Simulation summary

We ran TASK on an H interstitial near where pseudomorphic Al0.25Ga0.75As meets the (001) face of GaAs (2.8 Å into the Al0.25Ga0.75As from interface 1, bonded to 1 As + 1 Ga at charge +1, bonded to 1 Al at charge -1) (remark: one site in one model; shallow levels aren't counted; its depth differs with its charge) and found that its stable charge with the Fermi level at the VBM of GaAs is 1 e and its stable charge with the Fermi level at the CBM of GaAs is -1 e.
When a C atom (in C11H10Co2O5; bonded to H, C and 2 Co) of the adsorbed product of the step CCTBA → CO* + C11H10Co2O5* (CCTBA dissociates at its Co-C bond) on bare Cu(111) (coverage 1.14 per nm²) is calculated with PBEsol ΔSCF on r²SCAN+rVV10 geometries (remark: not checked against measurements; the product may have lower forms), the core-level C 1s binding-energy shift (relative to C bonded to H, C and 2 Co in gaseous CCTBA, after adding the adsorbate-free surface's work function) is -1.50 eV.
We ran G0W0@ωB97X-D3(BJ)//ωB97X-D3(BJ) on gaseous GeH3(SH) (name: (sulfanyl)germane) (remark: not checked against measurements) and found that its binding energy of occupied level 7 (counted from the highest, with levels of like energy grouped) is 22.8 eV.
When an epitaxial Mg film lattice-matched in plane to bare cubic TaN(100) (1 monolayer) is calculated with r²SCAN+rVV10 (remark: depends on the slab's thickness, as the crystal is unstable; includes a change of the substrate itself; a soft, vacancy-free slab, unlike the real crystal), the work function is 2.90 eV, the shortest distance from the first layer to substrate N is 2.38 Å and the Bader charge per atom of the first layer is 1.27 e.